Simulation summary

beta-silicon nitride, P atom occupying a Si lattice site neighboring a C atom occupying a Si lattice site (P_{Si}–C_{Si}), charge -1, C1 symmetry, local vibrational mode: the 4th highest of 5, in a phonon gap by DFT-r2SCAN (remark: its lab check passed, but had no case like this) -> harmonic wavenumber 784 cm⁻¹, ω_harm (¹²C → ¹³C at the defect's C) 784 cm⁻¹